Computed values

crystal	symmetry	system	theory	result	observed
ZrHfSe2Te2	P2/m	-	r2SCAN+D3(BJ)	unit-cell parameter a 6.580 Å; lattice constant b 3.873 Å; cell length c 6.691 Å; density ρ 6.659 g/cm³; average nearest-neighbor distance 2.744 Å; angle between the a and c axes of the conventional cell 93.03 deg	-
Ga3Co(100) surface	P4_2/mnm	12.5 Å film	DFT-LDA	work function 4.54 eV	-
YAlO3 (yttrium orthoaluminate)	Imma	neutral Li_{i}, 40-atom cell	DFT (PBEsol)	total spin magnetic moment of the cell 0.934 μB; maximum spin magnetic moment on a single atom 0.226 μB	-
titanium dioxide (anatase)	-	(110) surface, 4.0 Å film	PBE+U	ionization potential (IP) 5.98 eV	TiO2 (anatase, I41/amd): ionisation energy = 7.3 eV (valence band maximum relative to vacuum)
HfZrN2	P-6m2	-	MACE-MPA-0 (machine-learned potential)	volume 12.0 A^3/atom	-
orthorhombic zinc germanium nitride(100) surface	-	13.5 Å film	DFT-LDA	ionization potential (IP) 5.71 eV	-
2H-SiC	P63mc	neutral C-on-Si antisite, 36-atom cell	DFT (PBE)	mean radial displacement of the defect's first coordination shell (positive outward) -0.208 Å; max. displacement of host atoms 0.209 Å	-
CuCdTh4	I422	-	SevenNet-0 (machine-learned potential)	excess enthalpy over a mechanical mixture of I4/mcm Th2Cu and I4/mcm Th2Cd 31.74 meV atom⁻¹	-
Nb2W2Mo	C2/m	-	AM05	density of states N(E) averaged over approximately EF ± 0.2 eV 0.507 states/eV per atom	-
W2SeTe3	Pm	-	PBE+D3(BJ)	unit-cell parameter a 6.249 Å; lattice constant b 3.407 Å; cell length c 13.46 Å	-
TlSe	I4/mcm	(101) surface, 7.8 Å film	DFT-LDA	average nearest-neighbor distance 2.721 Å; slab thickness d between the centres of the outermost atoms 5.794 Å; shortest interatomic distance 2.482 Å	-
AgGaO2 (silver gallium oxide)	I-42d	(110) surface, 7.2 Å film	DFT (PBEsol)	average nearest-neighbor distance 1.901 Å; slab thickness d between the centres of the outermost atoms 6.399 Å; shortest interatomic distance 1.758 Å	-